Computed values

According to hybrid DFT (HSE06), Ba2PtNi3 (R-3m) has a minimum optical phonon frequency ω_min at the Γ point (imaginary modes negative) of 62.16 1/cm.